## Hf3MoSi4 in Pm
MACE-MPA-0 (machine-learned potential) results
lowest optical phonon at the zone centre (negative if imaginary): 85.49 cm⁻¹

## PbSrSn2O6 in Fm-3m
PW91 results
remark: without LO-TO splitting
highest zone-center phonon: 787 cm-1